First-principles data

AlN(0001), with three F for every four top Al atoms, C atom (bonded to 3 H and N; C-N 1.51 Å) of intact adsorbed SiMe3(NMe2), coverage 1.00 per nm² | r²SCAN+rVV10 (remark: the slab has an unscreened polarization field; a bond of the surface opens) | shortest C-H bond distance: 1.09 Å | distance from C to its farthest bonded H neighbor: 1.10 Å | perpendicular height above the outermost heavy atom of the adsorbate-free substrate: 0.7 Å
Ru(0001), with a full layer of H in fcc hollows, C atom (in a molecule with no bond to the surface; bonded to 3 H and C; one of 3 alike) of intact adsorbed AlEt3, coverage 0.99 per nm² | r²SCAN+rVV10 | shortest C-H bond distance: 1.09 Å | distance from C to its farthest bonded H neighbor: 1.10 Å | bond length d(C-C): 1.53 Å | perpendicular height above the outermost heavy atom of the adsorbate-free substrate: 3.9 Å
α-cristobalite SiO2(101) with 4.9 single silanols per nm², C atom (in a molecule with no bond to the surface; bonded to 3 H and N; one of 4 alike) of intact adsorbed SiH2(NMe2)2, coverage 0.61 per nm² | r²SCAN+rVV10 | shortest C-H bond distance: 1.09 Å | distance from C to its farthest bonded H neighbor: 1.10 Å | length of the C–N bond: 1.46 Å | perpendicular height above the outermost heavy atom of the adsorbate-free substrate: 2.4 Å
GaAs(110) (clean surface), C atom (in CH3O; bonded to 3 H and O) of the adsorbed product of the step MeOH → OMe* + H* (MeOH dissociates at a bond to H), coverage 0.74 per nm² | r²SCAN+rVV10 (remark: the product may have lower forms) | shortest C-H bond distance: 1.09 Å | distance from C to its farthest bonded H neighbor: 1.10 Å | length of the C–O bond: 1.41 Å | perpendicular height above the outermost heavy atom of the adsorbate-free substrate: 2.4 Å